Calculated properties

At the r2SCAN + transition-state theory level, interstitial H in amorphous In-Ga-Zn oxide (In:Ga:Zn = 2:1:1) (171-atom sample no. 3) (remark: a learned potential made the glass; the activation energy is too high, to judge by measurements) shows an effective activation energy of defect diffusion, charge state +1, 100 to 400 °C of 1.34 eV and a log10 of the pre-exponential factor of the diffusion coefficient in cm²/s, q = +1, from 100 to 400 °C of -0.7.
At the CCSD(T)//PBE0-D3(BJ) level, the gas-phase reaction Mg(OEt)2 → MgH(OEt) + MeCHO (remark: not checked against measurements; the saddle lies below the separated products) shows a ΔH‡ (298 K), one step of 138.8 kJ mol⁻¹.
According to LC-ωPBE-D3(BJ)/SMD//B3LYP-D4 with no outer waters, the aqueous-phase complex formation equilibrium [Cr(H2O)6]³⁺ + H3SiO4⁻ ⇄ [Cr(H3SiO4)(H2O)5]²⁺ + H2O (ligand, in any protonation state: silicate) (remark: the same calculation in ωB97M-V/SMD missed its lab check; the method's mean absolute error on like measurements is 8.8 log units) has a decadic logarithm of the complexation constant at 25 °C of 20.8.
According to ωB97X-D3(BJ), the gas-phase reaction Si(OCH3)3(CH2CH2CH3) + SiH3NHSiH3 → Si(OCH3)2(N(SiH3)2)(CH2CH2CH3) + CH3OH (second reactant: a molecular model of an imide bridge; surface modeled: silicon nitride) has an entropy of activation at 298 K and 1 bar (singlet pathway, from separated reactants) of -230.2 J/(mol K) and a ΔZPVE from the separated reactants to the singlet TS of 1.9 kJ mol⁻¹.
According to rev-vdW-DF2, CH3CH(C)NC(CH3)N* dissociation into CH3C(N)N* and CH3CHC* on Co(0001) (remark: this method missed its lab check) has a forward activation barrier from the adsorbed reactant of 0.75 eV.
According to DFT-r2SCAN, a Ga atom (bonded to 4 O; 3.01 Å from the defect) at an O vacancy (charge +2; the missing O was bonded to 2 Ga and 1 Zn; nearest metals Ga at 2.3 Å, Zn at 2.6 Å, Ga at 3.0 Å, Ga at 3.4 Å and Zn at 3.4 Å) in non-crystalline InGaZnO4 (remark: not checked against measurements; a learned potential made the glass; without the cell's charged background, about 0.2 eV higher per unit of positive charge; with the core hole its sign may differ) has an initial-state Ga 1s core-level binding energy shift relative to the Ga average in the defect-free film of -0.02 eV and an initial-state Ga 1s core-level shift (CLS) from the same atom's binding energy in the pristine structure of 0.08 eV.
According to ωB97X-D3(BJ), gaseous HfPhCl3 (name: trichloro(phenyl)hafnium) has a Hirshfeld charge on Hf of 0.67 e, a Hirshfeld charge on the phenyl ligand of -0.12 e and a Hirshfeld atomic charge of each Cl of -0.18 e.
At the B2GP-PLYP-D3(BJ)//ωB97X-D3(BJ) level, the gas-phase EI fragmentation OsBr4 + e⁻ → [OsBr3]⁺ + Br + 2e⁻ (remark: not checked against measurements; a ground state's spin is unsure) shows a thermodynamic threshold (T = 0 K) of 11.03 eV.
At the DFT-r2SCAN level, layered hexagonal (held flat) AlN with Ti on 4.17% of the cation sites and C on 4.17% of the anion sites (stress-free, one quasi-random Al46Ti2C2N46 cell) (remark: not checked against measurements) shows a total energy relative to the wurtzite structure of 204.3 meV per formula unit.
According to RPBE//rev-vdW-DF2, splitting of chemisorbed Co(CH2CHCH2) into adsorbed Co(CH2CHCH) and a hydrogen adatom on Si-terminated CoSi2(111) (remark: this method puts whole depositions too far uphill) has an energy of reaction with all species adsorbed separately of 0.57 eV.
At the PBE0-D3(BJ) level, gaseous Si5H12 shows a Si-Si distance (centre to ligand) of 2.336 Å, an intrinsic atomic orbital charge on the central Si of -0.14 e and a Bader charge of the central Si atom of -0.01 e.
According to rev-vdW-DF2, AlH2Cp adsorbed on Al-terminated γ-TiAl(110) (remark: a bond is so stretched that an adsorbate may be little more than its pieces; some starts fell apart, so it may be short-lived) has a vibrational zero-point energy change accompanying adsorption of 0.05 eV, a net adsorbate charge (Bader partitioning of the electron density) of -1.33 e, a work function change upon adsorption at one adsorbate per 1.37 nm² of -0.31 eV and a wavenumber of the stiffest harmonic adsorbate mode of 3135 1/cm.
According to r2SCAN+rVV10, Si in place of Ga at the 180° domain wall on (21-30) in wurtzite GaN (an IDB* with a kink every 2½ cells, whose step moves those kinks, charge +1, one defect per 87 Å² of wall) has a minimum bond length at Si in the minimum-energy configuration at the domain wall of 1.76 Å, a net Bader charge of Si at its preferred position at the wall of 3.15 e, a minimum Si bond length in the lower-energy domain of 1.78 Å and a q_Bader(Si) in the preferred domain of 3.14 e.
According to HSE06 (relaxed in HSE06), hydrogen interstitial defect in a-In-Zn-O, In/Zn = 1/5 (remark: a learned potential made the glass; not checked against measurements; leaves out levels buried in the valence band; some of its traps are shallow in r2SCAN, and may ionise in a larger cell) has a standard deviation over sites of the filled Kohn-Sham defect level (charge -1, as a hydroxyl beside two trapped electrons) of 0.29 eV.
According to HSE06 on r2SCAN+rVV10 geometries, vacancy-compensated Al-doped Hf0.5Zr0.5O2 (monoclinic, P21/c) with 6.25% Al on cation sites and 1.56% vacancies on O sites (polar-phase (001) in-plane lattice, ε_∥ = -2%, this phase in its lowest-energy epitaxial orientation, single quasirandom Hf15Zr15Al2O63 supercell) (remark: not checked against measurements) has a computed energy gap (counting any defect levels) of 5.35 eV.
According to r2SCAN+rVV10, the etch step (*N)2SiF2 + COF2(g) → (*N)SiF3 + *N(COF) (COF2 breaking the Si-N back bond; once the site has reacted with 1 HF; the site also has a dative bond to *NH2) on β-Si3N4(0001) with 6.0 NH2 and 6.0 NH per nm² (1.50 nm² cell) has a vacuum-referenced highest occupied eigenvalue of the slab prior to the step of -4.59 eV, an E_LUMO (slab, before reaction, vs. vacuum) of -0.72 eV and an out-of-plane dipole change per cell at the transition state (relative to the surface before reaction, positive outwards) of -0.60 e Å.